Calculated properties

RPBE on r2SCAN+rVV10 geometries gives Sc adatom on a free-standing GaS monolayer containing a single top-layer S vacancy (remark: the same calculation in r2SCAN+rVV10 missed its lab check; a lower state that displaces an atom of the sheet isn't counted) an E_ads at the most favorable site, referenced to the isolated atom, positive for binding of 3.02 eV and a most favorable site energy, adatom on the perfect sheet as reference of -2.23 eV.
DLPNO-CCSD(T)/CBS//B3LYP-D4 plus ωB97M-V/SMD solvation predicts that the hydrolysis of the Si–Br bond in Si(SiH₃)₃–Br (a cluster model of halogen-etched silicon) in aqueous solution (no explicit water beyond the model, etchant concentration 1 mol·L⁻¹, direct mechanism, no adduct formed) (remark: this method missed its lab check) has a Gibbs energy change ΔG for forming the prereaction complex from the separated reactants at 25 °C of 20.0 kJ/mol and a ΔG of the product complex vs. separated reactants (25 °C) of 53.5 kJ/mol.
r2SCAN meta-GGA predicts that an O atom (bonded to 4 In; 3.75 Å from the defect) at two interstitial H from a split H2 (charge 0; as one H on metal and a hydroxyl; the metals nearest to either H are In at 1.7 Å, Ga at 2.5 Å, In at 2.7 Å, In at 2.8 Å and In at 3.0 Å) in In-Ga-O in the amorphous phase (In:Ga at. ratio 2:1) (remark: not checked against measurements; a learned potential made the glass; with the core hole its sign may differ) has a ΔEB(O 1s, initial state) with respect to the pristine-film O average of 0.29 eV and an O 1s BE shift (initial state only, same atom, defective minus pristine) of -0.07 eV.
r2SCAN+rVV10 predicts that an individual Os atom on an uncovered AlN(101̄0) substrate (remark: this method missed its lab check on metal adatoms; functionals disagree on its spin) has an adsorption energy referenced to the isolated gas-phase atom (negative if bound) of -3.486 eV.
r2SCAN+rVV10 predicts that the tetragonal polymorph of HfO₂ (P42/nmc) with 3.12% of its cation sites taken by La and 3.12% by P (stress-free, Hf₃₀LaPO₆₄ SQS supercell, one configuration) (remark: not checked against measurements; the tetragonal cell is distorted, and is tetragonal only on average) has a shortest edge length of the pseudo-cubic unit cell of 5.069 Å, an intermediate pseudocubic lattice parameter of 5.075 Å and a longest pseudocubic lattice constant of 5.194 Å.
ωB97X-D3(BJ) gives the transition state for the gas-phase protolysis reaction Al(C₂H₅)(OH)₂ + H₂O → Al(OH)₃ + C₂H₆ (singlet-state reaction) an interatomic distance R(H-C) of the incipient bond of 1.51 Å and a MBO of the forming H–C bond of 0.32.
transition-state theory on RPBE with r2SCAN+rVV10's prefactor gives a stepped Au(100) surface with a single In adatom at a close-packed step (remark: the same calculation in r2SCAN+rVV10 missed its lab check on barriers) a periphery-diffusion hopping rate per path along the foot of the step at 25 °C of 8e+08 s⁻¹, a periphery-diffusion hopping rate per path along the foot of the step at 100 °C of 4.1e+09 s⁻¹, a periphery-diffusion hopping rate per path along the foot of the step at 250 °C of 2.7e+10 s⁻¹ and a periphery-diffusion hopping rate per path along the foot of the step at 400 °C of 7.5e+10 s⁻¹.
DLPNO-CCSD(T)/CBS//B3LYP-D4 plus ωB97M-V/SMD solvation predicts that the H₂O + AlCl₂(PH₂)(H₂O) reaction yielding PH₃ + AlCl₂(OH)(H₂O) in water (purely implicit solvation in pure water, undissociated molecules at 1 M) (remark: checked against only a few measurements) has a Gibbs free energy of reaction at 25 °C of -89.0 kJ/mol.
r2SCAN+rVV10 gives the band of the antisymmetric C-H stretch of CH3 bonded to N (the 3rd highest in wavenumber of 3 such; 3 modes per cell) at the reacting site after the step Hf(NMe2)4 → Hf(NMe2)3* + NMe2* on bare Ir(111) (1.0 nm² cell) (remark: the product may have lower forms) an average bond length for the stretching mode of 1.103 Å and a longitudinal Cartesian force constant between the bonded atoms of 27.0 eV/Å².
DFT-LDA gives polar o-Hf₀.₅Zr₀.₅O₂ co-doped on the cation sublattice with La (12.5%) and Mo (6.25%) (stress-free, one Hf₁₃Zr₁₃La₄Mo₂O₆₄ SQS, monodomain, 1 = long axis, 3 = polarization direction with fluorite as the nonpolar reference) (remark: not checked against measurements) a piezoelectric modulus e33 of -1.78 C m⁻², a piezoelectric modulus e31 of -0.83 C m⁻², a piezoelectric modulus e32 of -0.60 C m⁻², a piezoelectric modulus e15 of 0.00 C m⁻² and a piezoelectric modulus e24 of 1.22 C m⁻².
r2SCAN+rVV10 gives the band of the bend of OH bonded to two Al (the higher in wavenumber of 2 such; 2 modes per cell) at the reacting site after the step O-H* + HfBr4 → O-HfBr3* + HBr on OH-terminated α-Al₂O₃(0001) with 15.3 bridging OH nm⁻² (cell area 1.4 nm²) (remark: such values missed their lab check in r2SCAN+rVV10; the product may have lower forms) a min. harmonic freq. in the band of 936 cm^-1 and a highest harmonic frequency in the band of 943 cm^-1.
r2SCAN+rVV10 on r2SCAN geometries gives one impact of a neutral 25 eV Ne atom on F-Si(100)(2×1) with one Si-F bond on each dimer atom (normal incidence aimed 1.31 Å from one Si and 0.63 Å from another, these lying 2.5 Å and 3.9 Å below the top respectively, slab at 0 K, at F_max on the projectile) (remark: not checked against measurements; one trajectory, not a mean) a PE vs. resting slab + distant projectile of 14.09 eV.
r2SCAN meta-GGA predicts that a Zn atom (bonded to 5 O; 3.83 Å from the defect) at an O vacancy holding two H (charge 0; as two H on metals; the missing O was bonded to 2 In, 1 Ga and 1 Zn; nearest metals Zn at 1.7 Å, Ga at 2.0 Å, In at 2.8 Å, In at 2.8 Å and In at 3.2 Å) in amorphous In-Ga-Zn oxide (In:Ga:Zn = 3:2:1) (remark: such values missed their lab check; a learned potential made the glass; includes a lasting rearrangement of the glass) has a C_Q(⁶⁷Zn) of -22.9 MHz and an electric-field-gradient (EFG) asymmetry η of 0.68.
HSE06 hybrid DFT predicts that Pt_Ga in AsGa (charge 0, spin 3/2, about Td symmetry, nucleus: As with 4 Ga at 2.45 to 2.46 Å, 6.18 Å from the atom with the most spin, mean of 12 alike) (remark: the ground state is unsure) has a quadrupole coupling constant e²qQ/h of ⁷⁵As of 5.71 MHz, an EFG asymmetry (Vxx − Vyy)/Vzz of 0.03, a Voronoi atomic spin population ρ of 0.030 electrons, a s contribution to the site's PAW-sphere spin magnetisation of 0.002 electrons and a p-projected spin magnetization within the atom's PAW sphere of 0.016 electrons.
rev-vdW-DF2//r2SCAN+rVV10 predicts that the reaction N-H* + GeH4 → N-GeH3* + H2 (first ligand exchange) on β-Si₃N₄(0001) slab with 6.0 NH₂ and 6.0 NH surface sites per nm² (1.50 nm² supercell) (remark: r2SCAN+rVV10 missed its lab check on barriers) has an intrinsic activation energy (adsorbed state to transition state) of 1.83 eV, an energy of the transition state with respect to the infinitely separated reactants of 1.65 eV, an activation barrier for the reverse reaction, starting from the adsorbed products of 1.73 eV and an overall barrier for reaction and desorption, taken as the largest uphill energy difference from any earlier to any later state of 1.83 eV.
r2SCAN+rVV10 with HSE06 band edges gives Li_Mo in 2H-MoSe₂ (space group #194) (remark: a further charge may be stable; a charge may not be stable) a max. stable charge state q of 1 e.